Computed values

According to SOGGA11, Cs3KAg2P2 (Pm, #6) has a computed band gap of 1.2 eV.